First-principles data

## L12-ordered CoPt3
r2SCAN results
average on-site harmonic force constant for cobalt: 107 N/m
average on-site harmonic force constant for platinum: 199 N/m

## NaGaCl4 (space group P2_12_12_1)
r2SCAN+rVV10 results
average on-site harmonic force constant for sodium: 22 N/m
average on-site harmonic force constant for gallium: 240 N/m
average on-site harmonic force constant for chlorine: 89 N/m

## C8H8K2O8Zn (space group C2/c)
r2SCAN+rVV10 results
average on-site harmonic force constant for potassium: 43 N/m
average on-site harmonic force constant for zinc: 194 N/m
average on-site harmonic force constant for hydrogen: 222 N/m
average on-site harmonic force constant for carbon: 841 N/m
average on-site harmonic force constant for oxygen: 417 N/m

## BaY2ZnO5 (space group Pnma)
r2SCAN results
average on-site harmonic force constant for barium: 95 N/m
average on-site harmonic force constant for yttrium: 240 N/m
average on-site harmonic force constant for zinc: 178 N/m
average on-site harmonic force constant for oxygen: 145 N/m